Calculated properties

MACE-MPA-0 (machine-learned potential) predicts that a 2D sheet of Sn2HfSSe5 (+0.75% biaxial strain in its plane) has an energy relative to the unstrained cell of 1.076 meV/atom and a mean in-plane stress, positive in tension of 0.527 N/m. PBE+D3(BJ) gives ordered AlAs0.4Sb0.6 in I-4m2 (+1% biaxial strain in the (001) plane) an energy relative to the unstrained cell of 1.500 meV/atom and a mean in-plane stress, positive in tension of 0.893 GPa. PBE+D3 gives zinc telluride (ZnTe) (+0.75% biaxial strain in the (001) plane) an energy relative to the unstrained cell of 0.512 meV/atom and a mean in-plane stress, positive in tension of 0.376 GPa. PET-MAD-S 1.6 (machine-learned potential) gives Zr2NiZnGe2 in Immm (-0.8% biaxial strain in the (010) plane) an energy relative to the unstrained cell of 1.734 meV/atom and a mean in-plane stress, positive in tension of -2.037 GPa. r2SCAN+SOC gives CrWGe2Si2 in Amm2 (+2% biaxial strain in the (001) plane) an energy relative to the unstrained cell of 14.07 meV/atom and a mean in-plane stress, positive in tension of 8.013 GPa. PET-OMat-S (machine-learned potential) predicts that L12 Ni3Si (+3.6% biaxial strain in the (111) plane) has an energy relative to the unstrained cell of 34.31 meV/atom and a mean in-plane stress, positive in tension of 12.81 GPa. PET-OMat-S+D3(BJ) (machine-learned potential) predicts that ordered Sc0.4In0.2Al0.4N in R-3m (+3% shear strain between [11-20] and [1-100]) has an energy relative to the unstrained cell of 4.313 meV/atom and a shear stress of 4.466 GPa. SevenNet-0 (machine-learned potential) predicts that rutile MgF2 in P4_2/mnm (-4.5% uniaxial strain along [100]) has an energy relative to the unstrained cell of 5.782 meV/atom and a uniaxial stress, positive in tension of -3.510 GPa. CHGNet 0.3.0 (machine-learned potential) predicts that MnZnTe2 in R-3m (+2.4% uniaxial strain along [0001]) has an energy relative to the unstrained cell of 1.179 meV/atom and a uniaxial stress, positive in tension of 0.630 GPa. rev-vdW-DF2 gives AlBN2 in Pm (+2.4% biaxial strain in the (001) plane) an energy relative to the unstrained cell of 10.58 meV/atom and a mean in-plane stress, positive in tension of 7.353 GPa. DFT-PBEsol predicts that Sn5Ge5Si6 in Cm (+1.5% biaxial strain in the (001) plane) has an energy relative to the unstrained cell of 3.817 meV/atom and a mean in-plane stress, positive in tension of 1.592 GPa. DFT-PBEsol predicts that NbTaLiAgO6 in R3 (+1% uniaxial strain along [0001]) (remark: doubtful: it includes the strain energy of another functional's geometry) has an energy relative to the unstrained cell of 2.422 meV/atom. DFT (LDA) predicts that Cd4YPO4 in P4/mmm (+1.6% biaxial strain in the (001) plane) has an energy relative to the unstrained cell of 5.633 meV/atom and a mean in-plane stress, positive in tension of 3.692 GPa. vdW-DF2 predicts that ordered LiCd0.5Zn0.5F3 in R3 (-1.5% biaxial strain in the (11-20) plane, other dimensions held) has an energy relative to the unstrained cell of 2.136 meV/atom and a mean in-plane stress, positive in tension of -2.193 GPa. SevenNet-l3i5 (machine-learned potential) predicts that intermetallic Fe5Co3Ni2 in Cmmm (+2% biaxial strain in the (001) plane) has an energy relative to the unstrained cell of 4.641 meV/atom and a mean in-plane stress, positive in tension of 2.953 GPa. PET-OMat-S (machine-learned potential) predicts that Se in Pmma (+1.5% biaxial strain in the (010) plane) (remark: doubtful: it relaxed to a cell whose proportions differ from the given one's by over 8%) has an energy relative to the unstrained cell of 1.380 meV/atom and a mean in-plane stress, positive in tension of 0.418 GPa.